{"compound": "ULi6O6", "space_group": "R-3m", "system": "biaxially strained by +2% in the (0001) plane", "method": "r2SCAN+D4", "remark": "without LO-TO splitting", "highest phonon wavenumber at q = 0 (without LO–TO splitting) [cm⁻¹]": 709}
{"compound": "SnSSe", "space_group": "Pbcm", "method": "rVV10", "heat of formation [eV atom⁻¹]": -0.3}
{"compound": "CAl4Cl6O", "space_group": "R3m", "method": "rev-vdW-DF2", "remark": "doubtful", "harmonic average of the effective mass of holes over crystal directions [m_0]": 1.527}
{"compound": "Ti3C2Si MAX phase", "system": "biaxially strained by +2% in the (10-10) plane", "method": "PET-MAD-S 1.6 (machine-learned potential)", "strain energy per atom [meV atom⁻¹]": 10.64, "mean biaxial stress (tension positive) [GPa]": 6.920}